First-principles data

DFT (LDA) predicts that a 2D sheet of In₂S₃ has an electron affinity of 4.45 eV.

DFT-PBEsol gives Ti₆AlInC₂ (Pmma) (+1.5% equibiaxial strain in (100)) a volume of 14.8 Å³/atom.

PBE+U predicts that MgCdV₂O₇ (Ima2) has a lattice constant a of 6.943 Å, a lattice constant b of 10.08 Å and a lattice constant c of 7.214 Å.

DFT-PBEsol predicts that ScAlO₃ (R3c) (-0.8% equibiaxial strain in (0001)) has a calculated band gap of 4.86 eV.

PET-OMat-S (machine-learned potential) gives Hf₄Si₃Ge (P2/m) (remark: without LO-TO splitting) a highest zone-center phonon frequency of 354 cm-1.

DFT (LDA) gives YScInN₃ (Imm2) a calculated band gap of 1.10 eV.

DFT-PBEsol gives TiMo₃S₈ (P6̄m2) a calculated band gap of 0.00 eV.

r2SCAN+D3(BJ) gives TaMo₃S₈ (Imm2) (+1.5% equibiaxial strain in (010)) a calculated band gap of 0.00 eV.

DFT-PBEsol gives In₃GaSb₂P₂ (Cmm2) (under an applied pressure of 4 GPa) a lattice constant a of 8.372 Å, a lattice constant b of 8.471 Å, a lattice constant c of 5.987 Å, a density of 5.629 g/cm³, a mean distance to the nearest neighbour of 2.487 Å and a shortest distance from Ga to its first shell of neighbours of 2.376 Å.

DFT-PBEsol gives La2YAlO6 (P3m1) a mean electron effective mass of 0.60 m_e.

r2SCAN+D3(BJ) predicts that a 2D sheet of NaSbSeTe (uniaxial strain of +2.4% parallel to the shortest primitive vector, no Poisson relaxation) has an electron affinity of 4.50 eV.

DFT-PBEsol predicts that alpha-MgSO₄ (-1% equibiaxial strain in (001)) has a mean electron effective mass of 0.50 m_e.

DFT-r2SCAN gives WNb2C3 (P-3m1) (at 7.5 GPa) a density of states within about 0.2 eV of the Fermi level of 0.386 states/eV per atom.

DFT-PBEsol predicts that Mg₃PSb (Pmm2) has a volume of 25.0 Å³/atom.

DFT-PBE gives cubic perovskite PbSnO₃ (Pm3̄m) (at the lattice parameters of CaSnO₃) a mean distance to the nearest neighbour of 2.202 Å and a mean distance from the Pb site to its 12 nearest neighbours of 2.875 Å.

AM05 gives h-BN-type MgO (ε_[0001] = +2.25%, uniaxial) a calculated band gap of 3.09 eV. Experiment gives unstrained MgO (phase not stated) a band gap of 7.8 eV (bulk value, approximate).